Nb2Sn3Se10 (space group C2/m) by optB88-vdW (remark: doubtful: it includes the strain energy of another functional's geometry) -> formation enthalpy -0.47 eV/atom
La4SiO8 (space group C2/m) by r²SCAN -> volume per atom 16.4 Å³ per atom
ZnIn3AsSe4 (space group P1), P1 ordering, 44% unlike pairs by r²SCAN -> volume per atom 28.0 Å³ per atom
C26H17F2NO4 (space group P-1) by rVV10 -> lowest q = 0 optical phonon frequency ν_opt (minus sign if imaginary) 33.22 cm⁻¹